Computed values

Formula & Symmetry & Case & Method & Remark & Result \\
\hline
tetragonal Ba$_2$ScO$_4$ & I4/mmm & - & LDA & - & electronic density of states near the Fermi level (within about 0.2 eV) 1.043 states/eV per atom \\
trigonal SrLaPd$_2$Sb$_2$ & P$\bar{3}$m1 & - & GGA-PBEsol & - & electronic density of states near the Fermi level (within about 0.2 eV) 0.403 states/eV per atom; Voigt–Reuss–Hill shear modulus 27.12 GPa; E$_{Hill}$ 72.24 GPa; c$_{11}$ 139.5 GPa; c$_{12}$ 98.83 GPa; c$_{13}$ 36.94 GPa \\
tetragonal Pd$_3$FeZn$_2$ & P4/mmm & on the lattice of Pd3FeCu2 & LDA & - & electronic density of states near the Fermi level (within about 0.2 eV) 0.770 states/eV per atom; near-E$_F$ spin polarization -61.35 %; maximum site-projected spin moment 2.831 μB \\
hexagonal InBiO$_2$ & P6$_3$/mmc & - & LDA (VWN) & - & electronic density of states near the Fermi level (within about 0.2 eV) 0.144 states/eV per atom \\
tetragonal Ta$_2$Si$_3$C$_4$Ge & I$\bar{4}$m2 & - & HSE & - & electronic density of states near the Fermi level (within about 0.2 eV) 0.402 states/eV per atom \\
tetragonal YCuIn$_5$ & P4/mmm & - & mBEEF & - & electronic density of states near the Fermi level (within about 0.2 eV) 0.385 states/eV per atom \\
tetragonal FeSb$_2$ & I4/mcm & - & HSE & - & electronic density of states near the Fermi level (within about 0.2 eV) 0.320 states/eV per atom; near-E$_F$ spin polarization 33.42 %; maximum site-projected spin moment 3.219 μB \\
PtNiSi & P4/nmm & - & GGA-PBEsol & - & electronic density of states near the Fermi level (within about 0.2 eV) 0.113 states/eV per atom; Voigt–Reuss–Hill shear modulus 75.19 GPa; E$_{Hill}$ 203.8 GPa; c$_{11}$ 301.2 GPa; c$_{12}$ 200.3 GPa; c$_{13}$ 180.3 GPa \\
YSi2 & P6/mmm & +3.6% uniaxial strain along [1-100], other dimensions held & GGA-PBEsol & - & electronic density of states near the Fermi level (within about 0.2 eV) 0.570 states/eV per atom; Fermi velocity averaged over the Fermi surface 6.752 10⁵ m/s; uniaxial normal stress (compression negative) 3.511 GPa \\
tetragonal CaScSb & P4/nmm & - & AM05+SOC & - & electronic density of states near the Fermi level (within about 0.2 eV) 1.117 states/eV per atom \\
tetragonal Cu$_4$Zn$_3$Al & I4/mmm & - & WC & - & electronic density of states near the Fermi level (within about 0.2 eV) 0.213 states/eV per atom \\
rhombohedral WZrC$_2$ & R$\bar{3}$m & - & r²SCAN & - & electronic density of states near the Fermi level (within about 0.2 eV) 0.272 states/eV per atom; Fermi velocity averaged over the Fermi surface 6.167 10⁵ m/s; Drude ħω_p (rms average over x, y and z) 5.072 eV; intraband plasma frequency ω$_p$ (E ∥ ab) 5.284 eV; Drude plasma frequency for light polarized along c 4.618 eV; direction-averaged ρλ 12.55 10⁻¹⁶ Ω m² \\
tetragonal Mg$_6$AlSn & P4/mmm & - & GGA-PBEsol & - & electronic density of states near the Fermi level (within about 0.2 eV) 0.420 states/eV per atom \\
orthorhombic Hf$_3$AlN$_2$ & Immm & - & r²SCAN+SOC & - & electronic density of states near the Fermi level (within about 0.2 eV) 0.280 states/eV per atom \\
trigonal Sn$_2$ZrS$_3$Te$_3$ & P3m1 & - & optB88-vdW & - & electronic density of states near the Fermi level (within about 0.2 eV) 0.317 states/eV per atom \\
D022 TaAl$_3$ & - & +1.5% shear strain between [100] and [001] & OFR2 & - & electronic density of states near the Fermi level (within about 0.2 eV) 0.160 states/eV per atom; Fermi velocity averaged over the Fermi surface 3.229 10⁵ m/s; energy difference ΔE with respect to the unstrained lattice 1.227 meV per atom; τ 1.703 GPa \\
Heusler HfNi2Al & Fm-3m & - & LDA & - & electronic density of states near the Fermi level (within about 0.2 eV) 0.712 states/eV per atom; Fermi velocity averaged over the Fermi surface 3.850 10⁵ m/s \\
rhombohedral TaWMoC$_3$ & R3 & - & HSE12s & - & electronic density of states near the Fermi level (within about 0.2 eV) 0.391 states/eV per atom \\
orthorhombic WMoPt$_2$ & Pmmm & on the lattice of WMoRh2 & rev-vdW-DF2 & - & electronic density of states near the Fermi level (within about 0.2 eV) 0.945 states/eV per atom \\
cubic MgLuPdAg & F$\bar{4}$3m & - & GGA-PBEsol & - & electronic density of states near the Fermi level (within about 0.2 eV) 0.589 states/eV per atom; Fermi velocity averaged over the Fermi surface 6.766 10⁵ m/s; Voigt–Reuss–Hill shear modulus 27.06 GPa; E$_{Hill}$ 73.94 GPa; Drude ħω_p (rms average over x, y and z) 6.634 eV; direction-averaged ρλ 8.527 10⁻¹⁶ Ω m² \\
TiNbMo4 & F-43m & - & LDA (VWN) & - & electronic density of states near the Fermi level (within about 0.2 eV) 0.871 states/eV per atom \\
orthorhombic Au$_3$Zn$_2$Al & Cmmm & at 10 GPa & r²SCAN & - & electronic density of states near the Fermi level (within about 0.2 eV) 0.191 states/eV per atom \\
tetragonal Ti$_3$Nb$_2$Au & P4/mmm & - & GGA-PBEsol & doubtful: the average over energy may be far from the value at the Fermi level itself, and can even change the other way & electronic density of states near the Fermi level (within about 0.2 eV) 1.342 states/eV per atom \\
orthorhombic HfTi$_2$N$_2$ & Immm & - & r²SCAN & - & electronic density of states near the Fermi level (within about 0.2 eV) 0.388 states/eV per atom; Drude ħω_p (rms average over x, y and z) 4.085 eV; direction-averaged ρλ 13.95 10⁻¹⁶ Ω m² \\